{"formula": "third transition state in the aqueous cleavage of the Zr-O bond of Zr(OSiH3)2(OH)-OSiH3 (a cluster model of a silicate of Zr) by HF with H3O⁺", "case": "3 further explicit waters, etchant at 1 mol/L, its parts already together, a path on which the metal first binds the new group; at this point: Zr-O breaks", "xc": "B3LYP-D4/C-PCM", "internuclear distance of the scissile Zr–O bond to the leaving group [Å]": 3.081, "magnitude of the imaginary wavenumber [cm⁻¹]": 88}
{"formula": "first intermediate in the cleavage of the Zr–O bond of the ZrO₂ cluster model Zr(OH)₃-OZr(OH)₃ by HF in aqueous solution", "case": "no further explicit waters, etchant at 1 mol/L, a path on which the metal first binds the new group; at this point: with the bond whole and a new group other than water on the metal", "xc": "B3LYP-D4/C-PCM", "internuclear distance of the scissile Zr–O bond to the leaving group [Å]": 1.987, "zirconium–fluorine distance in the new bond [Å]": 1.997, "angle between the newly formed bond and the leaving-group bond [deg]": 97}
{"formula": "TS3 for Zr–O bond cleavage in Zr(OH)₃-OZr(OH)₃ (ZrO₂ cluster model) by aqueous HF₂⁻", "case": "6 further explicit waters, etchant at 1 mol/L, a path on which the metal first binds the new group; at this point: Zr-O forms and Zr-O breaks", "xc": "B3LYP-D4/C-PCM", "internuclear distance of the scissile Zr–O bond to the leaving group [Å]": 3.041, "magnitude of the imaginary wavenumber [cm⁻¹]": 76, "incipient Zr–O bond length [Å]": 2.307, "angle of the bond being formed to the leaving-group bond [deg]": 54}
{"formula": "gas-phase proton-transfer reaction Zr(OH)₂Cl₂ + H₂O → Zr(OH)₃Cl + HCl", "xc": "ωB97X-D3(BJ)", "d(Zr–O) of the new bond in the first product [Å]": 1.91, "first-product Mayer bond order for the newly created Zr–O bond": 0.94, "q_Zr (Hirshfeld, product 1) [e]": 0.83, "r_H–Cl (new bond in product 2) [Å]": 1.28, "Mayer bond order of the second product's new hydrogen–chlorine bond": 0.99}